ωB97M-V/C-PCM//B3LYP-D4 run on aqueous oxidation of the Si-Si bond of SiH(OH)-SiH2 in the ring SiH(OH)(SiH2)3 (a cluster model of amorphous silicon) by peracetic acid, 3 more waters included explicitly, 1 mol dm⁻³ etchant, oxidation proceeds stepwise (remark: this method missed its lab check; the change with temperature is unreliable) finished: log10(k_Eyring/s⁻¹) per bond at 80 °C with 1 mol/L etchant = -0.4
TASK run on half-Heusler BiMgNi (remark: not checked against measurements) finished: ρ₀λ figure of merit in the constant-mean-free-path approximation = 11.2 ×10⁻¹⁶ Ω m²
RPBE//rev-vdW-DF2 run on AlF2 adsorbed on the Al-terminated Al3Ti(110) surface (remark: the same calculation in rev-vdW-DF2 missed its lab check) finished: formation energy (reference species: Al(s), HF(g), H2(g)) = -3.35 eV
PBE0-D3(BJ) run on gas-phase reaction SiH3(NsBu2) + NH3 → SiH3(NH2) + HNsBu2 (remark: not checked against measurements; the barrier from the reactants' complex may be much higher) finished: ΔH^‡ at 298 K for one step, referenced to isolated reactants = 103.8 kJ mol⁻¹, S(TS) − ΣS(separated reactants) at 298 K and 1 bar, one step = -176 J/(mol K)